DFT results

* gaseous IrCp(thf), name: (cyclopentadienyl)(tetrahydrofuran)iridium: binary-encounter-Bethe (BEB) theory on Hartree-Fock orbitals with an ωB97M-V threshold (remark: not checked against measurements; Hartree-Fock's electronic state may differ from DFT's; a ground state's spin is unsure) total electron-impact ionization cross section at 50 eV 29.2 Å², total electron-impact ionization cross section at 70 eV 30.6 Å², total electron-impact ionization cross section at 100 eV 29.7 Å², total electron-impact ionization cross section at 200 eV 23.6 Å², total electron-impact ionization cross section at 500 eV 13.9 Å², total electron-impact ionization cross section at 1000 eV 8.43 Å²
* hydrogenated amorphous silicon carbonitride (SiCN:H) with 39% H (modelled as Si36N22C28H54), reaction Si-N + NH3 → Si-NH2 + H-N of one molecule with one Si-N bond, at one 1.77 Å bond picked for a low transition state, with the attacked Si bonded to 2 N and 2 C, and the leaving N to 1 H and 2 Si at angles of 116° and 118° to the bond: r²SCAN on r²SCAN+rVV10 geometries (remark: not checked against measurements; the glass is a bond-switching model) energy of the molecule beside the bond before it reacts (relative to the free gas and the empty glass) -0.26 eV
* the gas-phase reaction InCl3(AsH3) → InCl3 + AsH3: a collision-limit estimate on ωB97M-V//PBE0-D3(BJ) (remark: not checked against measurements) log10 of an upper bound on the high-pressure rate constant in s⁻¹ (200 °C) 10.8, log10 of an upper bound on the high-pressure rate constant in s⁻¹ (300 °C) 11.9, log10 of an upper bound on the high-pressure rate constant in s⁻¹ (400 °C) 12.6
* p(2×2) asymmetric-dimer structure of clean Ge(100), PH3 adsorbed, 1.28 nm² supercell: transition-state theory on r²SCAN+rVV10 Arrhenius activation energy of molecular desorption (250 °C) 0.92 eV, log10 of the prefactor of molecular desorption in s⁻¹ (250 °C) 15.3, log10 of the rate constant of molecular desorption in s⁻¹ (150 °C) 4.3, log10 of the rate constant of molecular desorption in s⁻¹ (250 °C) 6.5, log10 of the rate constant of molecular desorption in s⁻¹ (350 °C) 7.9, log10 of the rate constant of molecular desorption in s⁻¹ (450 °C) 8.9
* surface reaction SiBr4(ads) → SiBr3(ads) + Br(ads) on C49-TiSi2(021) with Si termination (lattice parameters a < c < b): harmonic transition-state theory on rev-vdW-DF2 (remark: this method missed its lab check on barriers) log10 of the forward rate constant in s⁻¹ (200 °C) 11.1, log10 of the forward rate constant in s⁻¹ (300 °C) 11.5, log10 of the forward rate constant in s⁻¹ (400 °C) 11.7, log10 of the backward rate constant in s⁻¹ (300 °C, per site at unit coverages) -1.0, log10 of the reaction probability per collision from the gas (300 °C) -1.6
* amorphous In-Zn oxide (In:Zn = 1:3), O atom (bonded to 2 In and 2 Zn at 2.00 to 2.16 Å), defect-free, quenched sample 3: LAK on r²SCAN geometries (remark: such values missed their lab check; a learned potential made the glass) quadrupole coupling C_Q of ¹⁷O 2.41 MHz
* amorphous In-Ga-Zn oxide (In:Ga:Zn = 3:1:2), O atom (of a hydroxyl; neighbours Ga at 1.94 Å (which has 4 O), Zn at 2.25 Å (4 O), In at 2.27 Å (5 O); H at 0.974 Å; 0.97 Å from the defect) at interstitial H (charge -1; as a hydroxyl; nearest metals Ga at 2.5 Å, In at 2.8 Å, Zn at 2.8 Å, Zn at 3.2 Å and Ga at 3.3 Å): r²SCAN (remark: not checked against measurements; a learned potential made the glass; it may ionize in a larger cell; metals trap two of the electrons, and in HSE06 such forms are almost never as stable as charge +1; without the cell's charged background, about 0.2 eV higher per unit of positive charge; with the core hole its sign may differ) initial-state O 1s binding-energy shift (relative to its element's mean in the defect-free film) 1.83 eV, initial-state O 1s binding-energy shift (relative to the same atom without the defect) 1.60 eV
* clean m-HfO2(-111), C atom (bonded to 3 H and Ga; C-Ga 1.99 Å) of intact adsorbed GaMe3, θ = 0.76 nm⁻²: HSE06 ΔSCF on r²SCAN+rVV10 geometries (remark: its lab check passed, but had no case like this) core-level C 1s binding energy (from the vacuum level of the adsorbate-free surface, calibrated to one measured line) 288.58 eV